Ga<sub>3</sub>Au<sub>4</sub>La (space group No. 123), neutral gold-on-gallium antisite defect (Au<sub>Ga</sub>) (8-fold site), 32-atom cell by HSE => electronic DOS in a window of about ±0.4 eV centered on the Fermi energy 0.383 states/eV per atom
CsCl-type GaCo, silicon on the gallium site (Si<sub>Ga</sub>), 1 in 16 by GGA-PBEsol => electronic DOS in a window of about ±0.4 eV centered on the Fermi energy 0.608 states/eV per atom, spin polarisation in the vicinity of the Fermi level 9.77 %, total spin magnetic moment of the cell 2.371 Bohr magnetons, largest atomic spin magnetic moment 0.181 Bohr magnetons